DFT results

crystal & space group & case & functional & remark & result \\
\hline
gaseous WH2Cl3 & - & name: trichlorodihydridotungsten & B2GP-PLYP-D3(BJ)//ωB97X-D3(BJ) & not checked against measurements; a structure keeps a stray imaginary mode & VIE 8.28 eV; adiabatic ionization energy (AIE) 8.11 eV; vertical electron affinity 1.60 eV; adiabatic electron affinity (EA_a) 2.19 eV \\
sulfur atom adsorbed on the (111) surface of rhodium & - & S coverage 1.8 atoms/nm², lowest-energy site & rev-vdW-DF2 & - & maximum displacement of the host atoms 0.10 angstrom; elastic strain energy stored in the host lattice 0.16 eV \\
tungstenite (WS$_{2}$) & P6$_{3}$/mmc, #194 & Zn interstitial defect (Zn$_{i}$) & HSE06 & - & distance between Zn and its nearest neighbor S in the 0 charge state 2.47 angstrom \\
clean β-Mo$_{2}$N(001) surface & - & surface N atom (bonded to 6 Mo; 2.3 Å below the surface's top heavy atom; one of 8 alike) & r²SCAN ΔSCF on r²SCAN+rVV10 geometries & its lab check passed, but had no case like this & N 1s binding energy (referenced to the Fermi level, calibrated to one measured line) 398.23 eV; N 1s core-level shift with respect to the substrate line 0.21 eV; N 1s initial-state shift vs. the substrate line 0.17 eV; relaxation contribution to the N 1s chemical shift with respect to the substrate peak 0.04 eV \\
gas-phase dissociative ionization e⁻ + Al(C5Me5)Me2 → AlMe2 + C5Me5⁺ + 2 e⁻ & - & - & ωB97M-V//ωB97X-D3(BJ) & not checked against measurements & thermochemical threshold at 0 K 10.24 eV \\
clean NiSi(010) surface (indexed in Pnma with b as the shortest axis) & - & O atom (bonded to C, and to Si of the surface) of intact adsorbed CF3COOH, θ = 0.89 nm⁻² & r²SCAN ΔSCF on r²SCAN+rVV10 geometries & not checked against measurements; the thin slab distorts; the surface is metastable, as it has a lower form; at best metastable, as a reacted form is lower & O 1s binding energy plus the adsorbate-free surface's work function minus the 1s binding energy of O bonded to C in gaseous CF$_{3}$COOH -2.84 eV; O 1s CLS in the initial-state approximation, relative to O bonded to C in gas-phase CF$_{3}$COOH, after addition of the adsorbate-free slab's work function 0.32 eV; final-state relaxation contribution to the O 1s chemical shift from oxygen bonded to carbon in the free CF$_{3}$COOH molecule, vacuum-referenced by adding the adsorbate-free surface's work function -3.16 eV \\
pair of neutral Ar and Te atoms in vacuum & - & lowest state found, referenced to the free atoms & scalar-relativistic r²SCAN & not checked against measurements & interaction energy ΔE$_{int}$ at 1.2 Å 80.39 eV; interaction energy ΔE$_{int}$ at 1.3 Å 54.80 eV; interaction energy ΔE$_{int}$ at 1.4 Å 37.10 eV; interaction energy ΔE$_{int}$ at 1.5 Å 25.05 eV; interaction energy ΔE$_{int}$ at 1.6 Å 16.93 eV; interaction energy ΔE$_{int}$ at 1.8 Å 7.848 eV \\
pair of neutral Tc and Ir atoms in vacuum & - & lowest state found, referenced to the free atoms & scalar-relativistic CCSD(T) & not checked against measurements; lacks spin-orbit coupling, which matters here; less sure, as one determinant describes the pair poorly & interaction energy ΔE$_{int}$ at 1.8 Å -0.175 eV \\
an O vacancy holding two H in amorphous In-Ga-Zn oxide (In:Ga:Zn = 3:2:1) & - & mean over sites & HISS & a learned potential made the glass; not checked against measurements; in r2SCAN it would probably ionise first at some sites & lowest saddle-point energy relative to the initial site for one H hop between metals, q = 0 0.76 eV; lowest single-step barrier from two metal-bound H atoms to one metal-bound H and a hydroxyl in charge state 0 1.51 eV \\
a-InGaZnO (In:Ga:Zn = 10:1:1) & - & O atom (of a hydroxyl; neighbours In at 2.08 Å (which has 5 O), In at 2.13 Å (6 O); H at 0.970 Å; 0.97 Å from the defect) at interstitial H (charge +1; as a hydroxyl; nearest metals In at 2.5 Å, In at 2.7 Å, Ga at 2.7 Å, In at 2.8 Å and In at 2.9 Å) & r²SCAN with a full core hole & such values missed their lab check; a learned potential made the glass; includes a lasting rearrangement of the glass & O K-edge onset energy relative to that of the same atom in the defect-free cell 2.00 eV; O K-edge XAS centroid shift vs. the same atom in the defect-free structure 1.03 eV \\
host-network oxygen near the interface of a-InGaZn$_{4}$O$_{7}$ covered by a-HfO$_{2}$ & - & 5.4 Å into the amorphous HfO2 from interface 1, total charge +1, reaction: O-H → H on another O, sought towards the channel's middle & HSE06 + transition-state theory with a kT/h prefactor & one path at one site in one model; not checked against measurements & zero-point-corrected log10 of the reverse reaction rate in s⁻¹ at 125 °C 4.9; zero-point-corrected log10 of the reverse reaction rate in s⁻¹ at 400 °C 8.4 \\
chlorine substituting for oxygen in amorphous indium gallium zinc oxide (In:Ga:Zn = 1:2:1) & - & threefold O site in the pristine host, with Ga at 1.86 Å and In at 2.06 and 2.16 Å & HSE06 & a learned potential made the glass; not checked against measurements; one site in one model; may include the glass's own relaxation; the ion has left its site, so it's more like an interstitial near a neutral vacancy & (+1/−1) CTL below the CBM -0.18 eV \\
a-InGaZnO (In:Ga:Zn = 5:1:3) & - & In atom (bonded to 5 O and 1 H; to 6 O without the defect; 2.38 Å from the defect) at an O vacancy holding two H (charge 0; as two H on metals; the missing O was bonded to 3 In and 1 Zn; nearest metals In at 2.0 Å, In at 2.5 Å, Zn at 2.5 Å, In at 2.7 Å and In at 2.8 Å) & HSE06 on r²SCAN geometries & such values missed their lab check, which had only other elements; a learned potential made the glass; includes a lasting rearrangement of the glass & ¹¹⁵In quadrupole coupling C_Q (eQV_zz/h) 277 MHz \\
amorphous HfO$_{2}$ with 6.7×10¹⁴ OH/cm² & - & H2 adsorbed on a full inhibitor layer of trimethoxy(propyl)silane (bound by Si(nPr)(OMe)3 + H* → SiC5H13O2* + CH4O; 2.5 per nm²), surface cell area 1.19 nm² & rev-vdW-DF2//r²SCAN+rVV10 & r2SCAN+rVV10 missed its lab check on layers' densities and losses; one patch of a glass that a learned potential made; the reference surface relaxed to a lower form & non-dissociative adsorption energy (negative if bound) -0.05 eV \\
non-crystalline InGaZnO$_{4}$ & - & O atom (bonded to 2 In, 1 Ga and 1 Zn; 3.27 Å from the defect) at an O vacancy holding one H (charge +1; as H on metal; the missing O was bonded to 3 In and 1 Zn; nearest metals In at 2.1 Å, In at 2.3 Å, In at 2.4 Å, Zn at 2.4 Å and Zn at 3.0 Å) & LAK on r²SCAN geometries & such values missed their lab check; a learned potential made the glass & nuclear quadrupole coupling constant C_Q of ¹⁷O -2.75 MHz \\
a-InGaZnO (In:Ga:Zn = 1:3:2) & - & O atom (of a hydroxyl; neighbours Zn at 2.04 Å (which has 4 O), In at 2.13 Å (5 O), Zn at 2.36 Å (5 O); H at 0.971 Å; 0.97 Å from the defect) at interstitial H (charge +1; as a hydroxyl; nearest metals Zn at 2.4 Å, Zn at 2.5 Å, In at 2.6 Å, Zn at 2.7 Å and Zn at 3.0 Å) & LAK with a full core hole on r²SCAN geometries & such values missed their lab check; a learned potential made the glass & O K-edge onset energy relative to that of the same atom in the defect-free cell 1.72 eV; O K-edge XAS centroid shift vs. the same atom in the defect-free structure 0.60 eV \\
gas-phase ligand substitution of WCl$_{5}$ with SiH$_{3}$N(CH$_{3}$)$_{2}$, giving W(N(CH$_{3}$)$_{2}$)Cl$_{4}$ and releasing SiH$_{3}$Cl & - & - & PBE0-D3(BJ)//ωB97X-D3(BJ) & not checked against measurements; strong spin-orbit coupling is left out & molar reaction enthalpy Δ$_{r}$H at T = 298 K -70.2 kJ mol⁻¹ \\
the aqueous equilibrium [In(H2O)6]³⁺ + CH5N ⇌ [In(CH5N)(H2O)5]³⁺ + H2O & - & ligand, in any protonation state: methylamine & ωB97M-V/SMD//B3LYP-D4 with 12 explicit outer waters & this method missed its lab check; the method's mean absolute error on like measurements is 1.8 log units & decadic logarithm of the complexation constant at 25 °C 5.4; standard Gibbs free energy of reaction at 25 °C -30.8 kJ mol⁻¹ \\
gaseous InMe2(NHtBu)⁻ & - & doublet, anion of: (tert-butylamido)dimethylindium & ωB97X-D3(BJ) & - & q$_{Hirshfeld}$(In) 0.16 e; net Hirshfeld charge of each methyl (CH3) ligand -0.35 e; Hirshfeld charge on the tert-butylamido ligand -0.46 e; integrated spin density on the In atom (Hirshfeld partitioning) 0.68; spin population (Hirshfeld) of each Me ligand 0.09; Hirshfeld spin population on the tert-butylamido ligand 0.13 \\
gas-phase dissociation SnCl(NMe2)⁻ → SnCl⁻ + NMe2 & - & - & ωB97M-V//ωB97X-D3(BJ) & not checked against measurements & reaction energy for dissociation at 0 K 2.30 eV \\
gas-phase reaction Sc(OMe)3 → Sc(OMe)2 + OMe & - & - & PBE0-D3(BJ) & not checked against measurements & reaction enthalpy for bond cleavage at 298 K 449.2 kJ mol⁻¹; entropy of reaction at 298 K and 1 bar 145 J/(mol K) \\
wurtzite AlN with 8.33% Zn and 8.33% Si on the cation sublattice & - & (0001) film, -1% epitaxial strain, one Al$_{40}$Zn$_{4}$Si$_{4}$N$_{48}$ SQS supercell, single-domain state & r²SCAN+rVV10 & this method missed its lab check & clamped-film piezoelectric coefficient d$_{33}$,f along the film normal 2.99 pm/V \\
gaseous ScF3 & - & name: scandium trifluoride & ωB97M-V//ωB97X-D3(BJ) & - & Sc(4s) character of the attached electron's orbital at the anion's equilibrium geometry 44 %; Sc(3d) character of the attached electron's orbital at the anion's equilibrium geometry 30 %; proportion of the additional electron's orbital in the relaxed negative ion not described by the free atoms' occupied shells 25 %; root-mean-square radius of the excess electron's orbital at the optimized anion geometry 2.2 angstrom \\
surface reaction CH$_{2}$CH_ads → CH$_{2}$_ads + CH_ads over Mo(111) & - & - & rev-vdW-DF2 & - & transition-state C–C bond length for the bond being broken 2.02 angstrom; imaginary frequency of the transition state (magnitude, rigid slab) 409 cm^-1; net adsorbate charge at the transition state from Bader analysis -1.46 e; ΔE$_{ZPE}$‡ for the forward reaction -0.12 eV \\
aqueous cleavage of the Si-N bond of Si(NHSiH3)3-NH2 (a cluster model of silicon nitride) by HO2⁻ (keeping its O-O bond) & - & 3 extra explicit H2O, [etchant] = 1 M, associative pathway & ωB97M-V/SMD//B3LYP-D4 & this method missed its lab check; ωB97M-V's Si-N barriers are far below those from measured etch rates & electronic part (gas phase) of the Gibbs activation barrier at 25 °C -87.5 kJ mol⁻¹; continuum solvation component of the Gibbs free energy barrier at 25 °C 73.2 kJ mol⁻¹; ΔZPE‡ at 25 °C 8.2 kJ mol⁻¹; thermal enthalpy component of the free energy barrier at 25 °C -2.3 kJ mol⁻¹; −TΔS‡ at 25 °C 59.4 kJ mol⁻¹ \\
amorphous Si3N4 with 4.3 NH2 and 4.3 NH per nm² & - & reaction N-H* + SiH2I2 → N-SiH2I* + HI, 1.16 nm² cell, gas at 10 Pa & transition-state theory on rev-vdW-DF2//r²SCAN+rVV10 & this method missed its lab check on sticking probabilities; its edge-sharing tetrahedra may be unusually reactive; one patch of a glass that a learned potential made; the slab has a lower form & log10 of the reactive sticking probability at 250 °C -2.2 \\
[Co(C$_{3}$H$_{6}$NO$_{3}$)(H$_{2}$O)$_{4}$]+ in water & - & octahedral, quartet, ligand bound by 1 amine N and 1 carboxyl O, protonated at alcohol O; ligand, in any protonation state: L-serinate & ωB97M-V/SMD//B3LYP-D4 with 12 explicit outer waters & - & Σq_IAO(outer H2O) 0.24 e \\
amorphous indium-zinc oxide (1:2 In:Zn) & - & O atom (bonded to 2 In and 1 Zn; to 2 In and 2 Zn without the defect; 3.53 Å from the defect) at interstitial H (charge -1; as H on metal; nearest metals Zn at 1.6 Å, In at 2.3 Å, In at 2.5 Å, Zn at 2.8 Å and In at 3.1 Å) & r2SCAN & not checked against measurements; a learned potential made the glass; the structure isn't a minimum in HSE06; usually not the lowest form at this charge; includes a lasting rearrangement of the glass; without the cell's charged background, about 0.2 eV higher per unit of positive charge; with the core hole its sign may differ & O 1s binding energy shift without final-state effects, relative to the O average in the defect-free film -0.18 eV; O 1s binding energy shift without final-state effects, relative to the same atom in the absence of the defect -0.20 eV \\
SiC & F-43m & slip by 1/2[1-10] on (111), in the glide set & LDA on r²SCAN geometries & not checked against measurements & unstable SFE with both in-plane and out-of-plane relaxation 3009 mJ/m² \\
Ir_5 cluster on TiN(111) with NH at 100% of the next-layer N sites & - & unreacted with the surface & r²SCAN+rVV10 & this method missed its lab check; a lower flat form between the capping groups may have been missed; rests on an intact structure that is metastable against reacting with the surface; an idealized termination & energy of the heaped or upright form less the flat-lying form -1.78 eV \\
gaseous RhI(CO)3 & - & name: tricarbonyliodorhodium & binary-encounter-Bethe (BEB) theory on Hartree-Fock orbitals with an ωB97M-V threshold & not checked against measurements; Hartree-Fock's electronic state may differ from DFT's & maximum total electron-impact ionization cross section 17.4 Å²; E(σ$_{max}$) for electron-impact ionization 78 eV \\
SiI2 adsorbed on Si-terminated PtSi(011) (axes b < a < c) & - & - & r²SCAN+rVV10//rev-vdW-DF2 & the same calculation in rev-vdW-DF2 missed its lab check & ΔE$_{ads}$ (negative for stable adsorption) -2.61 eV; E$_{f}$ [HI(g)/SiH$_{4}$(g)/H$_{2}$(g) reference] -2.42 eV \\